First-principles data

| Formula | Space group | Functional | Remark | Result |
|---|---|---|---|---|
| Ba4S3O | P-43m, No. 215 | r²SCAN | doubtful | directional harmonic mean hole mass ⟨1/mh*⟩⁻¹ 2.824 mₑ |
| Mg2Cd3SeTe4 | R3m | LDA | - | directional harmonic mean hole mass ⟨1/mh*⟩⁻¹ 0.229 mₑ |
| Cd5STe4 | Cm, No. 8 | PBEsol | doubtful: the gap is so narrow that the bands may be inverted | directional harmonic mean hole mass ⟨1/mh*⟩⁻¹ 0.117 mₑ |
| Te3SeO8 | C2, No. 5 | PBEsol | doubtful | directional harmonic mean hole mass ⟨1/mh*⟩⁻¹ 2.125 mₑ |
| Al2Sc2YN5 | C2/m, No. 12 | PBEsol | - | directional harmonic mean hole mass ⟨1/mh*⟩⁻¹ 0.460 mₑ |
| SnHf4S10 | C2/m, No. 12 | rev-vdW-DF2 | - | directional harmonic mean hole mass ⟨1/mh*⟩⁻¹ 0.740 mₑ |
| HgCdMg2Te4 | P3m1, No. 156 | SOGGA | - | directional harmonic mean hole mass ⟨1/mh*⟩⁻¹ 0.164 mₑ |
| PbZrO3 | R-3 | r²SCAN | - | directional harmonic mean hole mass ⟨1/mh*⟩⁻¹ 0.825 mₑ |
| Zn2Pd3O8 | C2/m, No. 12 | r²SCAN | - | directional harmonic mean hole mass ⟨1/mh*⟩⁻¹ 2.707 mₑ |
| Ce4S5O3 | P-43m | mTASK | - | directional harmonic mean hole mass ⟨1/mh*⟩⁻¹ 0.916 mₑ |
| CsRbAg6Te2S2 | Cm | HISS+SOC | - | directional harmonic mean hole mass ⟨1/mh*⟩⁻¹ 0.657 mₑ; energy relative to the composition-weighted average of CsRbAg6Te4 and CsRbAg6S4 in their C2/m forms 7.987 meV atom⁻¹ |
| Sc2Ag2HfZrS8 | C2/m | LDA | - | directional harmonic mean hole mass ⟨1/mh*⟩⁻¹ 0.320 mₑ |